First-principles data

crystal & symmetry & theory & result \\
\hline
MoAu3P2 & Cm & r²SCAN+rVV10 & crystallographic density Dx 12.89 g/cm^3; energy relative to competing phases 52 meV/atom; cohesive energy (E_coh) 4.33 eV/atom; DOS at EF 0.26 per eV per atom \\
dimagnesium diphosphate & P4_2/ncm & r²SCAN+rVV10 & E_f -2.66 eV/atom \\
Sr2CoPd2Si & C2/m & DFT-r2SCAN & largest local moment 1.62 μ_B; net magnetization 0.00 T; spin polarization ratio at the Fermi energy (absolute value) 0.00 %; FM stabilisation energy against the most favourable competing order -26 meV per magnetic atom \\
Ba2As & P2_1/c & r²SCAN+rVV10 & largest local moment 0.07 μ_B; net magnetization 0.00 T \\